## Ni (Fm3̄m), (110)-oriented surface, 3.7 Å slab
EAM (force field) results
surface energy: 2.01 J/m²
experiment: Ni (Fm-3m): mean surface energy = 1.94 J/m² (at melting point, in vacuum, zero creep)

## tetragonal gamma-AlLiO₂, (001)-oriented surface, 9.4 Å slab
PBE results
remark: doubtful: it includes the strain energy of another functional's geometry
surface energy: 1.61 J/m²

## Cd₂Hg₂Te₅Zn (R3m), (112̄0)-oriented surface, 9.3 Å slab
LDA results
remark: doubtful: it includes the strain energy of another functional's geometry
surface energy: 0.29 J/m²

## BiIn (P4/nmm), (100)-oriented surface, 12.4 Å slab
PBE results
surface energy: 0.40 J/m²

## SnGeO4 (Cmmm), (100) surface, 12.9 Å film
rigid-ion Morse (force field) results
surface energy: 2.10 J/m²

## NiAs-type PV, (101̄0)-oriented surface, 5.4 Å slab
CHGNet 0.3.0 (machine-learned potential) results
surface energy: 0.65 J/m²

## alpha-GeTe, (112̄0)-oriented surface, 8.5 Å slab
PBE results
surface energy: 0.22 J/m²

## thortveitite-type In2Ge2O7 (C2/m), (110) surface, 5.3 Å film
SevenNet-0 (machine-learned potential) results
surface energy: 0.79 J/m²

## ferroelectric LiNbO₃ (R3c), (112̄0)-oriented surface, 10.3 Å slab
PET-OMat-S+D3(BJ) (machine-learned potential) results
surface energy: 1.30 J/m²

## Ag (R3̄m), (0001)-oriented surface, 7.1 Å slab
PET-OMat-S (machine-learned potential) results
surface energy: 0.72 J/m²
experiment: Ag (Fm-3m): mean surface energy = 1.14 J/m² (crystal-vapor)

## CuSn₄ (Ccce), (010)-oriented surface, 6.0 Å slab
r2SCAN results
surface energy: 0.37 J/m²

## Al₄AsP₂Sb (Cm), (010)-oriented surface, 10.1 Å slab
PET-OMAD-S+D3(BJ) (machine-learned potential) results
surface energy: 1.02 J/m²

## PbSSe₂Sn₂ (P3̄m1), (101̄0)-oriented surface, 14.5 Å slab
PBEsol results
surface energy: 0.41 J/m²

## CoNi (P4/mmm), (110)-oriented surface, 6.9 Å slab
PET-OMat-S (machine-learned potential) results
surface energy: 2.52 J/m²

## Al₄TaTi (Amm2), (010)-oriented surface, 3.9 Å slab
PBE results
remark: doubtful: it includes the strain energy of another functional's geometry
surface energy: 1.90 J/m²

## wurtzite GaN (P63mc), (10-10) surface, 8.3 Å film
PBE+D4 results
remark: doubtful: it includes the strain energy of another functional's geometry
surface energy: 2.10 J/m²